Compound & Space group & Case & Method & Remark & Result \\
\hline
IrO2 & P42/mnm & interstitial Ge & PBEsol on r²SCAN geometries & not checked against measurements; it pushes an atom of Ir off its site & E$_{sol}$(Ge) vs. bulk Ge 3.44 eV \\
TaN & P$\bar{6}$m2 & Cl interstitial (Cl$_{i}$), ground-state site, kick-out geometry with Cl on the N site, Cl neighbors: 6 Ta and 4 N, matrix N shifted off-lattice, Cl source: HCl, by-product: H$_2$ & r²SCAN+rVV10 on rescaled r²SCAN geometries & not checked against measurements; the small cell strains the interstitial, raising its energy & solution energy E$_{sol}$ excluding zero-point energy 10.01 eV; impurity solution energy after r2SCAN zero-point correction 10.04 eV \\
NbC & Fm$\bar{3}$m & In substituting for Nb (InNb) & r2SCAN meta-GGA & not checked against measurements & solution energy of In relative to bulk In and bulk Nb 4.91 eV \\
Ti3SiC2 & P63/mmc & H trapped at a vacancy of C, H next to 6 Ti, including the vacancy's formation, H taken from H2 gas, removed C referred to the pure element & r2SCAN meta-GGA & not checked against measurements & solution energy E$_{sol}$ excluding zero-point energy 1.82 eV; E$_{sol}$ (with ZPE) 1.84 eV \\
one extra Mg atom in a BPSG network with three B and two P to every 14 Si & - & total charge +1, E$_F$ halfway between the band edges, sample mean over cells with the metal at each cell's lowest-energy site & r2SCAN meta-GGA & not checked against measurements; the glass is a bond-switching model; charge or spin leaves the guest in some cells; an electronic state is unsure & solution energy with bulk magnesium as the reference state -0.45 eV; solution energy (atomic Mg reference) -2.16 eV \\
WSi2 & I4/mmm & Os on Si's site & r2SCAN meta-GGA & not checked against measurements; may not be converged with the cell's size & solution energy of Os relative to bulk Os and bulk Si 3.82 eV \\
Sb_i in amorphous TiN & - & relaxation started from the biggest holes in the network, averaged over sites & PBEsol on r²SCAN geometries & not checked against measurements; a learned potential made the glass; the glass settled further at some sites; an estimate, as the glass settled further at some sites & solution energy with bulk antimony as the reference state 2.08 eV \\
Mo_i in amorphous Ta$_3$N$_5$ & - & q = 0, average of the lowest-energy sites of the cells & r2SCAN meta-GGA & not checked against measurements; a learned potential made the glass; charge or spin leaves the guest in some cells & solution energy with bulk molybdenum as the reference state -0.31 eV; solution energy (atomic Mo reference) -5.93 eV \\
Ta$_5$N$_6$ & P6$_3$/mcm & Be substituting for Ta (BeTa), lowest-energy inequivalent site & RPBE on r²SCAN geometries & not checked against measurements & solution energy of Be relative to bulk Be and bulk Ta -0.10 eV \\
Mo$_3$Si & Pm$\bar{3}$n & Rh substituting for Si (RhSi) & PBEsol on r²SCAN geometries & not checked against measurements & solution energy of Rh relative to bulk Rh and bulk Si 1.41 eV \\
Ir_i in amorphous Sc$_2$O$_3$ & - & total charge +1, E$_F$ halfway between the band edges, sample mean over cells with the metal at each cell's lowest-energy site & r²SCAN+rVV10 on r²SCAN geometries & not checked against measurements; a learned potential made the glass & solution energy with bulk iridium as the reference state 2.68 eV; solution energy (atomic Ir reference) -4.89 eV \\
Ti & P6$_3$/mmc & substitutional Fe impurity (FeTi) & optB86b-vdW on r²SCAN geometries & not checked against measurements & E$_{sol}$(Fe) vs. bulk Fe 0.44 eV \\
NiSi$_2$ & Fm$\bar{3}$m & V_Ni–F complex, F coordinated by 2 Si, one Si_Ni antisite, vacancy formation included, F from HF releasing H$_2$, removed Ni referenced to elemental Ni & RPBE on rescaled r²SCAN geometries & not checked against measurements & solution energy E$_{sol}$ excluding zero-point energy 4.05 eV; impurity solution energy after r2SCAN zero-point correction 4.00 eV \\
Ti$_2$AlN & P6$_3$/mmc & Cl interstitial (Cl$_{i}$), energetically preferred site, Cl with 2 Ti and 3 Al neighbors, HCl as the Cl source, H$_2$ released & RPBE on rescaled r²SCAN geometries & not checked against measurements & solution energy E$_{sol}$ excluding zero-point energy 3.25 eV; impurity solution energy after r2SCAN zero-point correction 3.26 eV \\
La_i in amorphous Si$_4$O$_5$N$_2$ & - & total charge +1, E$_F$ halfway between the band edges, sample mean over cells with the metal at each cell's lowest-energy site & DD-PBE0 on r²SCAN geometries & not checked against measurements; a learned potential made the glass & solution energy (atomic La reference) -6.78 eV \\
amorphous La2Si2O7 & - & one Ne atom, at one cell's lowest site, centred 2.39 Å from the nearest atom of the undisturbed glass, closest contact Ne to O 2.57 Å & r²SCAN+rVV10 & not checked against measurements; a learned potential made the glass & incorporation energy relative to the isolated gas species (negative if bound) 0.12 eV; solution-energy zero-point correction ΔE$_{ZPE}$ 0.03 eV \\